Computed values

Calculations on MoBr4 adsorbed on Mo(110) precovered with 14.3 Zn per nm² (1.12 nm² cell) with rev-vdW-DF2 (remark: this method missed its lab check on clean surfaces; an adsorbed state may be short-lived; it may split as it lands) yield a change in adsorption energy from the clean surface (positive if weaker) of 4.03 eV.
Calculations on the reaction MoH2Cp2* → MoH2(cyclo[CCHCHCHCH])(Cp)* + H* on Si-terminated Mo5Si3(110) with optB88-vdW//rev-vdW-DF2 (remark: the same calculation in rev-vdW-DF2 missed its lab check; the saddle has no imaginary mode on a rigid slab) yield an activation barrier from the adsorbed reactant of 0.89 eV and an energy of the transition state relative to the gas-phase reactant of -0.75 eV.
With r²SCAN-D4//PBE0-D3(BJ), we obtain for the gas-phase reaction SbCl2(NHMe) → SbCl2 + NHMe (remark: not checked against measurements) a bond dissociation enthalpy at 298 K of 239.4 kJ/mol.
Calculations on sphalerite-structure GaN:(Ca,Hf) with 12.5 at.% Ca and 12.5 at.% Hf relative to all cations (zero stress, one Ga36Ca6Hf6N48 special quasirandom structure (SQS)) with r²SCAN+rVV10 (remark: not checked against measurements) yield an energy relative to the wurtzite phase of 36.7 meV per formula unit.
With HSE06, we obtain for Ba2Nb5O9 (P4/mmm) (r2SCAN structure) a ballistic conductance per area (across the (001) plane) of 0.0534 ×10¹⁵ S/m², a ballistic conductance per area (across the (100) plane) of 0.297 ×10¹⁵ S/m², a ballistic conductance per area (across the (110) plane) of 0.273 ×10¹⁵ S/m², a ballistic conductance per area (across the (101) plane) of 0.281 ×10¹⁵ S/m² and a ballistic conductance per area (across the (111) plane) of 0.266 ×10¹⁵ S/m².
Calculations on the reaction O-H* + MoCl5 → O-MoCl4* + HCl at a full inhibitor layer of (dimethylamino)trimethylsilane (bound by SiMe3(NMe2) + H* → SiC3H9* + C2H7N; 2.8 per nm²) on non-crystalline SiO2 with 4.1 surface OH groups per square nanometer (in-plane cell area 1.45 nm², pressure of the gas 10 Pa) with transition-state theory on r²SCAN+rVV10 (remark: not checked against measurements; an unconfirmed saddle; one patch of a glass that a learned potential made; the separated products may be too high; the slab has a lower form; with estimated vibrations) yield a log10 of the net rate per site in s⁻¹, ignoring competing reactions (250 °C) of -17.0, a log10 of the net rate per site in s⁻¹, ignoring competing reactions (400 °C) of -13.4 and a log10 of the net rate per site in s⁻¹, ignoring competing reactions (550 °C) of -11.0.
Calculations on a Zr atom (bonded to 1 H at 1.89 Å and 6 O at 2.08 to 2.33 Å; bonded to the added H; 1.6 Å into the amorphous ZrO2 from the interface) at interstitial H (charge -1; 0.3 Å into the amorphous ZrO2 from the interface) in a stack of a-ZrO2-coated a-Al2O3 with PBEsol ΔSCF on HSE06 geometries (remark: atoms' shifts narrowly missed their lab check; one small model of the interface) yield a core-level Zr 3d binding-energy shift (relative to the same atom without the defect) of -0.59 eV, an initial-state part of the Zr 3d shift (relative to the same atom without the defect) of -0.49 eV and a final-state (screening) part of the Zr 3d shift (relative to the same atom without the defect) of -0.10 eV.
Calculations on the reaction CH2OH* → CH2* + OH* on Rh(111) with harmonic transition-state theory on rev-vdW-DF2 (remark: this method missed its lab check on barriers) yield a log10 of the forward rate constant in s⁻¹ (200 °C) of 3.9, a log10 of the forward rate constant in s⁻¹ (300 °C) of 5.5, a log10 of the forward rate constant in s⁻¹ (400 °C) of 6.7 and a log10 of the backward rate constant in s⁻¹ (300 °C, per site at unit coverages) of 1.9.
Calculations on wet-chemical oxidation of the Ge-H bond in GeH(GeH3)2-H (cluster model for Ge) with an aqueous H2O2 solution (oxidation in a single elementary step, 1 molar etchant, 6 more waters included explicitly) with LC-ωPBE-D3(BJ)/SMD//B3LYP-D4 (remark: this method missed its lab check; the change with temperature is unreliable; B3LYP-D4 and ωB97M-V disagree, so the saddle may be misplaced; ωB97M-V's barriers for Ge and SiGe are far above those from measured etch rates) yield a log10 of the Eyring rate per bond in s⁻¹ (80 °C, 1 mol/L of etchant) of -15.3.
With ωB97M-V/SMD//B3LYP-D4, we obtain for the aqueous OH⁻ etch step that breaks the In-N bond of [In(OH)3-NH2]⁻ (model cluster for InN in caustic solution) (hydrolysis reaction, 3 additional explicit waters, etchant concentration 1 mol/L) (remark: this method missed its lab check; continuum solvation is poor at so high a charge; includes the metal's uptake of water; the metal may hold too few waters) an electronic energy of the reactant complex relative to the separated reactants of -116.8 kJ/mol, an electronic energy of the transition state relative to the separated reactants (In-N breaks) of -92.6 kJ/mol and an electronic energy of the product complex relative to the separated reactants of -105.9 kJ/mol.
Calculations on an In atom (neighbours O at 2.06, 2.06, 2.07 and 2.09 Å; nearest metal Ga at 3.28 Å; 3.86 Å from the defect) at an O vacancy (charge +1; the missing O was bonded to 3 In; nearest metals In at 2.1 Å, In at 2.3 Å, In at 2.5 Å, Ga at 3.2 Å and Zn at 3.6 Å) in amorphous InGaZnO4 of low density (4.75 g/cm³) with LAK on r²SCAN geometries (remark: a learned potential made the glass; it may ionize in a larger cell; this form is never the stable one in HSE06) yield a net s spin on the atom (in its PAW sphere) of 0.008 electrons, a net p spin on the atom (in its PAW sphere) of 0.000 electrons and a net d spin on the atom (in its PAW sphere) of 0.000 electrons.
Calculations on a rutile TiO2/ZrO2 (110) superlattice (3 and 1 cation planes in turn, stress-free, space group Pm, the ideal rutile cell's axes a ≤ b, single domain at 0 K and fixed strain) with r²SCAN+rVV10 with PBEsol's Born charges and ε∞ (remark: this method missed its lab check; the rutile cell can't hold a distortion that may lower it; functionals give different space groups; the cell is polar, so this may be a frozen ferroelectric's response; undoped rutile TiO2 comes out much too soft) yield a mean static permittivity of 105, a static permittivity normal to the layers of 107, a static permittivity along a of 69.7, a static permittivity along b of 69.7 and a static permittivity along c of 174.
With ωB97M-V without VV10//ωB97X-D3(BJ), we obtain for gaseous TiCl2(NMe2) (name: dichloro(dimethylamido)titanium) (remark: not checked against measurements) a mean static electronic polarizability of 14.9 Å³.
Calculations on AlCl3 adsorbate on a fluorinated m-HfO2(-111) slab, 18.3 F atoms/nm² (molecular adsorption, coverage 0.76 nm⁻²) with RPA+rSE@PBEsol//r²SCAN+rVV10 (remark: not checked against measurements; counts from the monomer, though the vapour can be largely dimers; the surface is metastable, as it has a lower form; a bond of the surface opens) yield an adsorption energy (negative if bound) of -1.44 eV.
With r²SCAN, we obtain for fluorine in an interstitial position (F_i) in gallium mononitride (GaN) (charge -1, C3v symmetry, atom: the defect's F, with 3 Ga and 6 N as neighbours) (remark: further local modes may be missing) a single-atom (Einstein) wavenumber (stiffest axis, with all other atoms held) of 484 cm-1, a single-atom (Einstein) wavenumber (middle axis, with all other atoms held) of 482 cm-1 and a single-atom (Einstein) wavenumber (softest axis, with all other atoms held) of 416 cm-1.
With vdW-DF2, we obtain for N2/θ-TaN(0001), bare Ta termination (molecular adsorption, coverage 1.12 nm⁻²) (remark: the same calculation in r2SCAN+rVV10 missed its lab check; the surface is metastable, as it has a lower form) an adsorption energy (negative if bound) of -1.89 eV.
With RPBE//r²SCAN+rVV10, we obtain for the reaction C2H5* → H* + C2H4(g) (β-hydride elimination; the group's β H atom goes to a surface Si atom that is two bonds from its site) at the two atoms of one dimer (Si-C2H5 and Si-H) on otherwise clean Si(001)-2×1 (2.36 nm² cell) (remark: not checked against measurements; a state with two lone dangling bonds may have a lower, spin-polarized form) an activation barrier of 1.77 eV, a reverse barrier (from the adsorbed products) of 0.43 eV and an overall barrier (largest rise from any state to a later one, desorption included) of 1.77 eV.
Calculations on an O vacancy near the SiO2/Si(001) interface (model 2) (1.4 Å into the Si from interface 1, total charge 0, reaction: Si-Si + H2 → Si-H + H-Si) with HISS + transition-state theory with a kT/h prefactor (remark: one path at one site in one model; may include a change elsewhere in the stack; not checked against measurements) yield a log10 of the zero-point-corrected reverse rate per second (at 125 °C) of -13.2 and a log10 of the zero-point-corrected reverse rate per second (at 400 °C) of -2.3.
With rev-vdW-DF2, we obtain for Ge in place of one Cu atom 3.7 Å below the Cu(110) surface a height of Ge above the clean surface's top atoms of -3.72 Å, a displacement of Ge from the lattice site of 0.02 Å, a distance from Ge to the nearest Cu of 2.56 Å, a Bader charge of Ge of 0.03 e and a largest displacement of a host atom of 0.09 Å.
With r²SCAN, we obtain for Th at the coincidence interface of Ir(111) with Ta-terminated WC-type TaN(0001) (one solute atom per 1.02 nm², matched at 16:13 surface cells, rotated by 13.9°, TaN strained by 2.7% and 2.7%) (remark: this method missed its lab check; an idealized interface, with no sites tried inside the TaN; the host has moments that may be an artifact; the conductor would break within itself first) a Rice-Wang change in the work of separation per solute atom (negative if embrittling) (solute on the Ir fracture surface) of -3.79 eV and a change in the work of separation per area (solute on the Ir fracture surface) of -0.59 J/m².
With one-shot HSE06 on r²SCAN+rVV10 orbitals and geometries, we obtain for an unsupported 8-cation-layer (101) slab cleaved from ferroelectric o-ZrO2 (Pca21) (bulk P along [001], HF surface density of 3 per 37 Å² on each of the two faces) (remark: not checked against measurements; it may have no barrier to the lower form; sensitive to the arrangement of H; only metastable; the k-mesh can miss a band edge) an ionisation energy (polarization's positive face) of 6.09 eV, an ionisation energy (polarization's negative face) of 8.30 eV, an electron affinity (polarization's positive face) of 1.41 eV, an electron affinity (polarization's negative face) of 3.62 eV and a computed band gap (counting any surface states) of 4.68 eV.
Calculations on a free-standing 0.41 nm thick (11-20) film of elemental ruthenium (Ru) (P63/mmc) (3 monolayers) with PBEsol + non-self-consistent spin-orbit coupling on rescaled r²SCAN geometries (remark: functionals differ widely on its moments) yield a density of states at the Fermi level of 1.29 states/(eV atom).
Calculations on a tetragonal BaTiO3(001) film (space group P4mm) between two short-circuited RuO2-terminated SrRuO3(001) electrodes (17 cation planes thick, ending in BaO, cubic perovskite SrRuO3 strained to fit the film, abrupt single-domain model, with Pb in place of all the outermost cations at its top interface, polarized away from the top interface, at the interface that the polarization points toward) with r²SCAN+rVV10 (remark: not checked against measurements) yield an areal density of contacts from the film's O to the electrode's Ru of 6.4 per nm², a shortest length of contacts from the film's O to the electrode's Ru of 2.06 Å, a mean length of contacts from the film's O to the electrode's Ru of 2.06 Å, an areal density of contacts from the film's Ba to the electrode's O of 25.4 per nm², a shortest length of contacts from the film's Ba to the electrode's O of 2.80 Å and a mean length of contacts from the film's Ba to the electrode's O of 2.80 Å.
With rev-vdW-DF2, we obtain for Sn in place of one Si atom 3.8 Å below the Co/Si-terminated CoSi2(110) surface a height of Sn above the clean surface's top atoms of -3.71 Å, a displacement of Sn from the lattice site of 0.09 Å, a distance from Sn to the nearest Co of 2.45 Å, a distance from Sn to the nearest Si of 2.73 Å, a Bader charge of Sn of 0.52 e and a largest displacement of a host atom of 0.25 Å.
Calculations on 2H-WS2:Nb (P63/mmc, 12.5% W-site substitution, [Nb] = 2.3×10²¹ cm⁻³) (bulk layered material, ordered neutral dopants, lattice constants fixed at pristine r2SCAN+rVV10 values, SOC neglected) with HSE06 on r²SCAN+rVV10 geometries (remark: not checked against measurements) yield a number of free holes per dopant of 1 and a computed band gap of the undoped host of 1.576 eV.
Calculations on B on C's site next to interstitial H in 3C-SiC (F-43m) (in its lowest form at each charge) with r²SCAN (remark: not checked against measurements) yield a relaxation volume (charge +1, Fermi level at the valence band top) of 6.3 Å³, a relaxation volume (charge +1, Fermi level at the conduction band bottom) of 5.9 Å³, a slope of the formation energy with tensile biaxial strain in the (001) plane (charge +1, Fermi level at the valence band top, minimum over orientations) of -134 meV/%, a slope of the formation energy with tensile biaxial strain in the (001) plane (charge +1, Fermi level at the valence band top, maximum over orientations) of -114 meV/%, a slope of the formation energy with tensile strain under uniaxial stress along [110] (charge +1, Fermi level at the valence band top, minimum over orientations) of -119 meV/% and a slope of the formation energy with tensile strain under uniaxial stress along [110] (charge +1, Fermi level at the valence band top, maximum over orientations) of -24 meV/%.
Calculations on oxygen vacancy in TiN(001)/amorphous SiO2/TiN(001) capacitor stack with 1.7 nm⁻² of additional oxygen (mixed Si/Ti site (1 Si, 1 Ti), 1.9 Å from the electrode's outermost plane at interface 2, 8.6×10¹³ cm⁻²) with r²SCAN (remark: one site in one model) yield a number of Bader electrons that the electrode gains from the defect of 0.16 and a shortest distance across the vacancy, Si-Ti of 2.78 Å.
Calculations on the gas-phase reaction TiBr4 + H2O → TiBr3(OH) + HBr with ωB97M-V//PBE0-D3(BJ) (remark: not checked against measurements) yield a reaction enthalpy at 298 K of 4.3 kJ/mol, a Gibbs energy of reaction at 298 K and 1 bar of -5 kJ/mol, a Gibbs energy of reaction at 500 K and 1 bar of -13 kJ/mol and a Gibbs energy of reaction at 700 K and 1 bar of -22 kJ/mol.
Calculations on the gas-phase reaction Zr(MeCp)(OiPr)3 → Zr(MeCp)(OiPr)2 + OiPr with a collision-limit estimate on r²SCAN-D4//PBE0-D3(BJ) (remark: not checked against measurements) yield a log10 of an upper bound on the high-pressure rate constant in s⁻¹ (200 °C) of -28.0, a log10 of an upper bound on the high-pressure rate constant in s⁻¹ (300 °C) of -19.6 and a log10 of an upper bound on the high-pressure rate constant in s⁻¹ (400 °C) of -13.7.
Calculations on the gas-phase dissociation AlMe(nBu) → AlMe + nBu with r²SCAN-D4//ωB97X-D3(BJ) (remark: not checked against measurements) yield a bond dissociation energy at 0 K of 1.79 eV.
With scalar-relativistic r²SCAN, we obtain for a single gas-phase pair of neutral Be and Tc atoms (lowest state found, positive when the dipole vector (− to +) points toward Tc) a dipole moment (0.8 Å apart) of 3.33 D, a dipole moment (0.9 Å apart) of 3.21 D, a dipole moment (1 Å apart) of 3.05 D, a dipole moment (1.1 Å apart) of 0.41 D, a dipole moment (1.2 Å apart) of 1.35 D and a dipole moment (1.3 Å apart) of 1.84 D.
Calculations on Al(C2H5)2(acac) adsorbed on Al-terminated RuAl(100) (acac: acetylacetonate) with rev-vdW-DF2 yield a zero-point energy change on adsorption of -0.03 eV, a net Bader charge on the adsorbate of -1.86 e, a work function change on adsorption (one adsorbate per 1.61 nm²) of 0.09 eV and a highest harmonic wavenumber of the adsorbate of 3050 cm-1.